First-principles data

Within r²SCAN molecular dynamics, the recoil ejection of Al from the surface of pristine Al(111) (kick 25° from the outward normal at a random open azimuth to the Al atom, which has 9 Al-Al bonds to the surface and is outermost, 0.83 nm² cell at 0 K, one trajectory after a recoil of 5.38 eV) is found to have a height gained by the aluminum atom after 75.45 fs of 3.51 Å, a height gained by the aluminum atom after 92.78 fs of 4.02 Å, a height gained by the aluminum atom after 115.39 fs of 4.56 Å and a height gained by the aluminum atom after 140.2 fs of 5.05 Å.
Within r²SCAN molecular dynamics, the recoil ejection of Al from the surface of bare α-Al2O3(0001) (1.37 nm² slab at 0 K, Al launched at 25.2 eV along the outward normal from 1.01 Å below the top atom, 6 bonds to substrate O, single run) is found to have a height gained by the aluminum atom after 4.08 fs of 0.54 Å, a height gained by the aluminum atom after 8.41 fs of 1.08 Å, a height gained by the aluminum atom after 12.19 fs of 1.52 Å, a height gained by the aluminum atom after 17 fs of 2.06 Å, a height gained by the aluminum atom after 21.4 fs of 2.51 Å and a height gained by the aluminum atom after 27.4 fs of 3.04 Å.
Within r²SCAN molecular dynamics, the recoil ejection of Al from the surface of bare NiAl(110) (kick along the outward normal to the Al atom, which has 6 Al-Ni and 4 Al-Al bonds to the surface and is outermost, 0.92 nm² cell at 0 K, one trajectory after a recoil of 6.623 eV) is found to have a height gained by the aluminum atom after 72.89 fs of 3.56 Å and a height gained by the aluminum atom after 87.97 fs of 4.01 Å.